With HSE06-D3(BJ) on r2SCAN+rVV10 geometries, we obtain for the SnSe2(1L)/Ga2Se3(1L) stack (polar Ga2Se3, α-In2Se3 prototype) (1×1 on 1×1 cells, the polar layer strained to fit, as the polar layer's dipole switches from away from SnSe2 to toward it) (remark: not checked against measurements) a ΔE/A of 1.33 meV Å⁻².

Calculations on a GaTe monolayer of the GaSe structure type on a polar single-layer α-In2Se3 substrate (1×1 on 1×1 cells, the polar layer strained to fit, as the polar layer's dipole switches from away from GaSe-type GaTe to toward it) with r2SCAN+rVV10 (remark: not checked against measurements) yield a ΔE/A of 1.42 meV Å⁻², a change in the electrostatic potential jump across the slab (upper minus lower vacuum) of 2.429 V, a change in the conduction band offset (GaSe-type GaTe's edge minus the polar layer's) of -1.204 eV and a change in the mean electrostatic potential at GaSe-type GaTe's atoms relative to the polar layer's of 1.126 V.

Calculations on the InSe(1L)/Ga2Te3(1L) stack (polar Ga2Te3, α-In2Se3 prototype) (1×1 on 1×1 cells, the polar layer strained to fit, as the polar layer's dipole switches from away from InSe to toward it) with r2SCAN+rVV10 (remark: not checked against measurements; rough, as the gap is nearly or fully closed) yield a ΔE/A of 0.79 meV Å⁻², a change in the electrostatic potential jump across the slab (upper minus lower vacuum) of 1.764 V and a Δ[⟨φ⟩(InSe atoms) − ⟨φ⟩(polar-layer atoms)] of 0.853 V.

With optB86b-vdW, we obtain for the BN(1L)/Ga2Se3(1L) stack (polar Ga2Se3, α-In2Se3 prototype) (√7×√7 on √3×√3 cells, rotated by 11°, the polar layer strained to fit, as the polar layer's dipole switches from away from BN to toward it) (remark: not checked against measurements) a ΔE/A of 0.42 meV Å⁻², a change in the electrostatic potential jump across the slab (upper minus lower vacuum) of 2.129 V and a Δ[⟨φ⟩(BN atoms) − ⟨φ⟩(polar-layer atoms)] of 1.033 V.

Calculations on monolayer InSe on a polar monolayer of α-In2Se3 (1×1 on 1×1 cells, the polar layer strained to fit, as the polar layer's dipole switches from away from InSe to toward it) with optB86b-vdW (remark: not checked against measurements) yield a ΔE/A of 0.96 meV Å⁻², a change in the electrostatic potential jump across the slab (upper minus lower vacuum) of 2.211 V and a Δ[⟨φ⟩(InSe atoms) − ⟨φ⟩(polar-layer atoms)] of 1.053 V.

With HSE06-D3(BJ) on r2SCAN+rVV10 geometries, we obtain for the MoSe2(1L)/In2S3(1L) stack (polar In2S3, α-In2Se3 prototype) (2×2 on √3×√3 cells, rotated by 30°, the polar layer strained to fit, as the polar layer's dipole switches from away from MoSe2 to toward it) (remark: not checked against measurements) a ΔE/A of 1.17 meV Å⁻².

With optB86b-vdW, we obtain for the MoSe2(1L)/Ga2Se3(1L) stack (polar Ga2Se3, α-In2Se3 prototype) (2×2 on √3×√3 cells, rotated by 30°, the polar layer strained to fit, as the polar layer's dipole switches from away from MoSe2 to toward it) (remark: not checked against measurements) a ΔE/A of 1.07 meV Å⁻², a change in the electrostatic potential jump across the slab (upper minus lower vacuum) of 2.097 V, a Δ[E_VBM(MoSe2) − E_VBM(polar layer)] of -1.006 eV and a Δ[⟨φ⟩(MoSe2 atoms) − ⟨φ⟩(polar-layer atoms)] of 0.992 V.

With rev-vdW-DF2, we obtain for monolayer H-MoTe2 on a polar monolayer of CuInP2S6 (√3×√3 on 1×1 cells, rotated by 30°, the polar layer strained to fit, as the polar layer's dipole switches from away from H-MoTe2 to toward it) (remark: not checked against measurements) a ΔE/A of -1.49 meV Å⁻², a change in the electrostatic potential jump across the slab (upper minus lower vacuum) of 0.904 V, a change in the valence band offset (H-MoTe2's edge minus the polar layer's) of -0.394 eV, a change in the conduction band offset (H-MoTe2's edge minus the polar layer's) of -0.552 eV and a change in the mean electrostatic potential at H-MoTe2's atoms relative to the polar layer's of 0.492 V.

With optB86b-vdW, we obtain for a WS2 monolayer on a polar CuGaP2Se6 monolayer (2×2 on 1×1 cells, the polar layer strained to fit, as the polar layer's dipole switches from away from WS2 to toward it) (remark: not checked against measurements) a ΔE/A of -1.61 meV Å⁻², a change in the electrostatic potential jump across the slab (upper minus lower vacuum) of 0.584 V, a Δ[E_VBM(WS2) − E_VBM(polar layer)] of -0.230 eV, a shift of the WS2 conduction band minimum relative to that of the polar layer of -0.296 eV and a Δ[⟨φ⟩(WS2 atoms) − ⟨φ⟩(polar-layer atoms)] of 0.253 V.

With rev-vdW-DF2, we obtain for a PtSe2 monolayer on a polar CuInP2Se6 monolayer (√3×√3 on 1×1 cells, rotated by 30°, the polar layer strained to fit, as the polar layer's dipole switches from away from PtSe2 to toward it) (remark: not checked against measurements) a ΔE/A of -0.56 meV Å⁻², a change in the electrostatic potential jump across the slab (upper minus lower vacuum) of 0.548 V, a Δ[E_VBM(PtSe2) − E_VBM(polar layer)] of -0.289 eV and a Δ[⟨φ⟩(PtSe2 atoms) − ⟨φ⟩(polar-layer atoms)] of 0.234 V.

With optB86b-vdW, we obtain for monolayer MoS2 on a polar monolayer of α-In2Se3 (√7×√7 on 2×2 cells, rotated by 19°, the polar layer strained to fit, as the polar layer's dipole switches from away from MoS2 to toward it) (remark: not checked against measurements) a ΔE/A of 1.15 meV Å⁻², a change in the electrostatic potential jump across the slab (upper minus lower vacuum) of 2.078 V, a shift of the MoS2 conduction band minimum relative to that of the polar layer of -0.981 eV and a Δ[⟨φ⟩(MoS2 atoms) − ⟨φ⟩(polar-layer atoms)] of 0.984 V.

With r2SCAN+rVV10, we obtain for monolayer WS2 on a polar monolayer of CuInP2Se6 (2×2 on 1×1 cells, the polar layer strained to fit, as the polar layer's dipole switches from away from WS2 to toward it) (remark: not checked against measurements) a ΔE/A of -1.51 meV Å⁻², a change in the electrostatic potential jump across the slab (upper minus lower vacuum) of 0.746 V, a Δ[E_VBM(WS2) − E_VBM(polar layer)] of -0.355 eV, a shift of the WS2 conduction band minimum relative to that of the polar layer of -0.400 eV and a Δ[⟨φ⟩(WS2 atoms) − ⟨φ⟩(polar-layer atoms)] of 0.364 V.

Calculations on a GaS monolayer on a polar CuInP2S6 monolayer (√3×√3 on 1×1 cells, rotated by 30°, the polar layer strained to fit, as the polar layer's dipole switches from away from GaS to toward it) with optB86b-vdW (remark: not checked against measurements) yield a ΔE/A of -1.48 meV Å⁻², a change in the electrostatic potential jump across the slab (upper minus lower vacuum) of 0.900 V and a Δ[⟨φ⟩(GaS atoms) − ⟨φ⟩(polar-layer atoms)] of 0.486 V.

With optB86b-vdW, we obtain for a PtS2 monolayer on a polar CuInP2S6 monolayer (√3×√3 on 1×1 cells, rotated by 30°, the polar layer strained to fit, as the polar layer's dipole switches from away from PtS2 to toward it) (remark: not checked against measurements) a ΔE/A of -2.17 meV Å⁻², a change in the electrostatic potential jump across the slab (upper minus lower vacuum) of 1.112 V, a shift of the PtS2 conduction band minimum relative to that of the polar layer of -0.888 eV and a Δ[⟨φ⟩(PtS2 atoms) − ⟨φ⟩(polar-layer atoms)] of 0.721 V.

Calculations on a MoS2 monolayer on a polar CuBiP2S6 monolayer (2×2 on 1×1 cells, the polar layer strained to fit, as the polar layer's dipole switches from away from MoS2 to toward it) with rev-vdW-DF2 (remark: not checked against measurements) yield a ΔE/A of -1.10 meV Å⁻², a change in the electrostatic potential jump across the slab (upper minus lower vacuum) of 0.535 V, a shift of the MoS2 conduction band minimum relative to that of the polar layer of -0.364 eV and a Δ[⟨φ⟩(MoS2 atoms) − ⟨φ⟩(polar-layer atoms)] of 0.271 V.

With optB86b-vdW, we obtain for the MoS2(1L)/Al2Se3(1L) stack (polar Al2Se3, α-In2Se3 prototype) (2×2 on √3×√3 cells, rotated by 30°, the polar layer strained to fit, as the polar layer's dipole switches from away from MoS2 to toward it) (remark: not checked against measurements) a ΔE/A of 0.27 meV Å⁻², a change in the electrostatic potential jump across the slab (upper minus lower vacuum) of 3.578 V, a shift of the MoS2 conduction band minimum relative to that of the polar layer of -2.021 eV and a Δ[⟨φ⟩(MoS2 atoms) − ⟨φ⟩(polar-layer atoms)] of 1.766 V.